DFT results

Pd3Cu3Sn2 [Pmm2], neutral antisite Pd on the Cu sublattice (site 1 of 2), 32-atom simulation cell | HSE12s | average DOS within approximately ±0.4 eV of the Fermi level: 0.271 states/eV per atom
CaCu2Zn3 [P6/mmm] | r²SCAN | average DOS within approximately ±0.4 eV of the Fermi level: 0.417 states/eV per atom
Pd5Se4 [P21/c] | HISS | average DOS within approximately ±0.4 eV of the Fermi level: 0.317 states/eV per atom
HfPd3Te7Se [P3m1] | HSE | average DOS within approximately ±0.4 eV of the Fermi level: 0.345 states/eV per atom
CeCr2CSi2 [P4/mmm], neutral antisite Si on the C sublattice, 24-atom simulation cell | AM05 (remark: doubtful: the result may have an error that comes from the set-up or the analysis) | average DOS within approximately ±0.4 eV of the Fermi level: 1.181 states/eV per atom
Rh3InPbS2 [R-3m] | HSE | average DOS within approximately ±0.4 eV of the Fermi level: 0.207 states/eV per atom
NbVMn2 [P4/mmm], Mg substituting for Mn, 25% Mg | GGA-PBEsol | average DOS within approximately ±0.4 eV of the Fermi level: 0.797 states/eV per atom
CaCo5 [P6/mmm], Ta substituting for Ca, 1 in 6 | GGA-PBEsol | average DOS within approximately ±0.4 eV of the Fermi level: 1.330 states/eV per atom | DOS spin polarization near EF: -68.69 % | total magnetization of the cell: 44.16 μB | highest spin moment of any atom: 1.658 μB
MgSc6Ir5 [C2/m], Rh-for-Ir substitution (site 1 of 3), substitution level 1/10 | r²SCAN+rVV10 | average DOS within approximately ±0.4 eV of the Fermi level: 0.341 states/eV per atom
Zr3Ta3Al2C4 [P3m1], neutral Ta vacancy (site 1 of 3), 36-atom cell | MS1 | average DOS within approximately ±0.4 eV of the Fermi level: 0.247 states/eV per atom
Ti3NbGe8 [C222], neutral Ge vacancy (next to 5 Ge, 1 Nb and 4 Ti), 24-atom simulation cell | vdW-DF3-opt1 | average DOS within approximately ±0.4 eV of the Fermi level: 0.487 states/eV per atom
LaIr2Al3 [P6/mmm] | MVS | average DOS within approximately ±0.4 eV of the Fermi level: 0.484 states/eV per atom